rev-vdW-DF2 run on dissociation of adsorbed CH₃CH₂CH₂ into adsorbed CH₃CHCH₂ and H on Ru(101̄1) (remark: this method missed its lab check) finished: activation barrier from the adsorbed reactant = 0.18 eV
optB88-vdW//rev-vdW-DF2 run on the reaction CH3C(CH3)NC* → CH3C(CH2)NC* + H* on Ni/Si-terminated NiSi(111) precovered with 13.0 Si per nm², 1.16 nm² cell (remark: the same calculation in rev-vdW-DF2 missed its lab check on clean surfaces' barriers) finished: activation barrier from the adsorbed reactant = 0.79 eV, energy of the transition state less that on the clean surface, both relative to the gas = -0.04 eV
rev-vdW-DF2 run on the reaction Al(hfac)(CH3)2* → Al(hfac)(CH3)* + CH3* on Rh(111), hfac: hexafluoroacetylacetonate (remark: this method missed its lab check; a bond is so stretched that an adsorbate may be little more than its pieces; the barrier may be far too high, as the path may not begin at the reactant's lowest pose; the path may not begin at the reactant's pose) finished: activation barrier from the adsorbed reactant = 0.36 eV
rev-vdW-DF2 run on reaction Ru(CH3C(O)CC(CH3)O)(acac)2* → Ru(acac)2* + CH3C(O)CC(CH3)O* on Al-terminated RuAl(100), acac: acetylacetonate (remark: this method missed its lab check; close to its periodic image, so may depend on the cell's size) finished: activation barrier from the adsorbed reactant = 0.92 eV
RPBE//rev-vdW-DF2 run on Al–F bond scission of AlF* to Al* + F* over Mo(321) finished: activation barrier from the adsorbed reactant = 0.60 eV, energy of the transition state relative to the gas-phase reactant = -2.16 eV
rev-vdW-DF2 run on surface reaction CH₃CCH_ads → CH₃C_ads + CH_ads on Al₃Ti(110), Al termination (remark: this method missed its lab check) finished: activation barrier from the adsorbed reactant = 0.96 eV, energy of the transition state relative to the gas-phase reactant = -1.11 eV
rev-vdW-DF2 run on Mo(NH₂)F* decomposition to Mo(NH)F* + H* over Mo/N-terminated β-Mo₂N(001) (remark: this method missed its lab check; the program warned about an electronic state) finished: activation barrier from the adsorbed reactant = 1.07 eV
r2SCAN+rVV10//rev-vdW-DF2 run on cyclo[C(C)CCHCHCH]_ad → CCHCHCHCC_ad on the (211) surface of Ir (remark: the same calculation in rev-vdW-DF2 missed its lab check) finished: activation barrier from the adsorbed reactant = 1.24 eV
optB88-vdW//rev-vdW-DF2 run on the reaction CHCHO* → C2H2* + O* on W(110) (remark: the same calculation in rev-vdW-DF2 missed its lab check) finished: activation barrier from the adsorbed reactant = 0.19 eV
optB88-vdW//rev-vdW-DF2 run on surface reaction SiH₂N(C(CH₃)(NCH₃))(CH₃)(ads) → SiHN(C(CH₃)(NCH₃))(CH₃)(ads) + H(ads) on Cu(111) (remark: the same calculation in rev-vdW-DF2 missed its lab check) finished: activation barrier from the adsorbed reactant = 0.64 eV
RPBE//rev-vdW-DF2 run on decomposition of SiCl₂SiCl₃* to SiCl₃* + SiCl₂* on the Si-terminated (101̄1) facet of hexagonal-phase MoSi₂ finished: activation barrier from the adsorbed reactant = 0.51 eV
rev-vdW-DF2 run on H atom transfer from adsorbed CH₃CC to the Al-terminated θ-CuAl₂(001) surface, leaving CH₂CC* (remark: this method missed its lab check; the surface itself rearranges) finished: activation barrier from the adsorbed reactant = 1.16 eV
RPBE//rev-vdW-DF2 run on reaction Ni(CO)4* → Ni(CO)3* + CO* on Al/Ni-terminated NiAl(110) precovered with 4.3 C2H5 per nm², periodic surface cell of 0.94 square nanometres (remark: the layer rearranges into a higher form than its reference, and a lower one may exist; the reactant is unbound in this method, so this means little) finished: activation barrier from the adsorbed reactant = 2.32 eV
optB88-vdW//rev-vdW-DF2 run on C₂H₄(a) → CH₂CH(a) + H(a) on the Si-terminated (111) face of TiSi₂, Strukturbericht C54 (remark: the same calculation in rev-vdW-DF2 missed its lab check) finished: activation barrier from the adsorbed reactant = 0.74 eV, energy of the transition state relative to the gas-phase reactant = -0.03 eV
r2SCAN+rVV10//rev-vdW-DF2 run on the reaction Ni(CH2CHCH2)(CH2CHCH)* → Ni(CH2CHCH2)* + CH2CHCH* on Ni-terminated δ-Ni2Si(100) (axes b < a < c) (remark: the same calculation in rev-vdW-DF2 missed its lab check; the saddle has no imaginary mode on a rigid slab) finished: activation barrier from the adsorbed reactant = 0.43 eV
rev-vdW-DF2 run on surface reaction SiH₃SiH₂_ads → SiH₃_ads + SiH₂_ads on Mo₅Si₃(110), Si termination (remark: this method missed its lab check) finished: activation barrier from the adsorbed reactant = 0.38 eV